DFT results

According to r²SCAN, Pb2SnSTeSe (C2, #5) has a mass density of 7.141 g/cm^3, a mean nearest-neighbor separation of 2.964 Å, an average bond length from Se to its 6 closest atoms of 3.119 Å and an average bond length from Te to its 6 closest atoms of 3.195 Å.
According to PBEsol, K2YO6Cl (Fm-3m, #225) (remark: doubtful: two programs disagree under PBEsol; without LO-TO splitting) has a highest Γ-point phonon frequency of 716 cm-1.